Simulation summary

Q: What does r2SCAN+rVV10 give for the reaction Hf(NEtMe)4 → C12H31HfN4* + H* (by C-H scission; Hf(NEtMe)4 = tetrakis(ethylmethylamido)hafnium) at a full inhibitor layer of butanethiol (bound by BuSH → C4H9S* + ½ H2; 6.1 per nm²), less one molecule per cell, on bare Cu(111) (1.48 nm² cell) (remark: an unconfirmed saddle)?
A: The reacting C-H distance at the transition state is 1.72 Å, the reacting H-Cu distance at the transition state is 2.99 Å and the reacting C-Cu distance at the transition state is 2.10 Å.

Q: What does PBEsol + Landauer transport give for the Al-terminated θ-CuAl2(110) / Si-terminated fluorite NiSi2(111) junction (listed from the bottom up, matched at 4:7 surface cells, strained by up to 2.5%, each crystal's close-packed rows turned from the last one's by 9°) (remark: the same calculation in r2SCAN missed its lab check on sharp joins of pure metals; an idealized interface; a lower structure may exist)?
A: The specific resistance is 2.57 fΩ m², the average reflection probability for electrons incident from the lower CuAl2 is 72.5 %, the mean electron reflection probability for incidence from the upper NiSi2 is 61.3 % and the Landauer conductance divided by cross-sectional area is 0.2602 ×10¹⁵ S/m².

Q: What does RPBE//r2SCAN+rVV10 give for the etch step *Al + *NH2 + HF(g) + NH3(g) → *Al-F + NH3(g) + NH3(g) (HF turning NH2 into NH3, with NH3 as the proton's relay) on AlN(0001), with NH2 on three in four of the top Al atoms and NH3 on the rest (1.00 nm² cell) (remark: not checked against measurements; includes a rearrangement after desorption; the polar slab has an unscreened field)?
A: The product desorption energy (total for both gas molecules) is -3.33 eV.

Q: What does ωB97X-D3(BJ) give for an intermediate of the gas-phase ligand exchange Ni(CH2CHCH2)2 + Al(CH3)3 → Ni(CH2CHCH2)(CH3) + Al(CH2CHCH2)(CH3)2 (singlet, with both the old and the new bonds)?
A: The d(Al–C) for the bond formed by the reaction is 2.05 Å and the Al–C Mayer BO (bond made in the reaction) is 0.85.

Q: What does RPBE//r2SCAN+rVV10 give for the reaction C4H9S* + H2O → BuSH + OH* at a full inhibitor layer of butanethiol (bound by BuSH → C4H9S* + ½ H2; 5.6 per nm²) on TiN (100), bare (in-plane cell area 1.78 nm²) (remark: r2SCAN+rVV10 missed its lab check on layers' densities and losses; includes a rearrangement of the surface)?
A: The barrier height measured from the adsorbed state is 0.08 eV.

Task: estimate the PBEsol ΔSCF on r2SCAN+rVV10 geometries result for a surface Mo atom (bonded to 10 Mo, and to O of the adsorbate; 0.1 Å above the adsorbate-free surface's top heavy atom; one of 3 alike) beside reacted CO2 (split into O (on Mo) and CO (on Mo)) on bare (110)-oriented molybdenum surface (coverage 0.89 × 10¹⁴ cm⁻²) (remark: other products may be lower).
Answer: molybdenum 3d5/2 electron binding energy below the Fermi level after calibration against a single experimental peak 227.98 eV and Mo 3d5/2 binding energy shift relative to the substrate peak 0.08 eV

Q: What does scalar-relativistic r2SCAN give for an isolated neutral Cd–In atom pair (most stable electronic state found)?
A: The energy difference ΔE between the second-lowest and lowest electronic configurations found at a separation of 1.4 Å is 0.64 eV, the energy difference ΔE between the second-lowest and lowest electronic configurations found at a separation of 1.5 Å is 0.24 eV, the energy difference ΔE between the second-lowest and lowest electronic configurations found at a separation of 1.6 Å is 0.08 eV, the energy difference ΔE between the second-lowest and lowest electronic configurations found at a separation of 1.8 Å is 0.57 eV, the energy difference ΔE between the second-lowest and lowest electronic configurations found at a separation of 2 Å is 0.97 eV and the energy difference ΔE between the second-lowest and lowest electronic configurations found at a separation of 2.4 Å is 0.92 eV.

Q: What does r2SCAN+rVV10 give for CH4 adsorbed on non-crystalline SiO2 after drying, with strained, exposed Si atoms and 1.4 free OH per square nanometre (adsorbed without dissociation, 0.69/nm²) (remark: one small patch, and a learned potential made the glass; the surface is metastable, as it has a lower form)?
A: The shortest nonbonded C···H distance between adsorbate C and surface H is 2.50 Å and the largest C-H bond length change upon adsorption is 0.003 Å.

Task: estimate the transition-state theory on ωB97M-V//PBE0-D3(BJ) result for the gas-phase reaction W(NEtMe)5 → WH(NEtMe)4 + MeN=CHMe (remark: not checked against measurements).
Answer: log10 k∞ (s⁻¹) at 200 °C 0.1, log10 k∞ (s⁻¹) at 300 °C 2.4 and log10 k∞ (s⁻¹) at 400 °C 4.0

Task: estimate the LDA on r2SCAN geometries result for slip by 1/3[-12-10] on the (10-10) plane in zirconium (P6_3/mmc, no. 194) (3% tensile strain normal to the plane, including the work done against the constant normal stress) (remark: not checked against measurements).
Answer: unstable SFE with out-of-plane relaxation only 111 mJ/m²

Task: estimate the rev-vdW-DF2 result for CNH* → CN* + H* on Ru(10-11).
Answer: N-H bond length in the transition state (breaking bond) 1.48 Å, ν‡ (magnitude of the imaginary frequency, fixed slab) 1136 cm-1, net adsorbate charge at the transition state from Bader analysis -0.78 e and ZPE correction to the forward barrier -0.16 eV

Q: What does optB88-vdW//rev-vdW-DF2 give for CHNH2(ads) → CHNH(ads) + H(ads) on Al3Sc(111) with mixed Al/Sc termination (remark: not checked against measurements)?
A: The ΔrE for separately adsorbed species is -0.29 eV.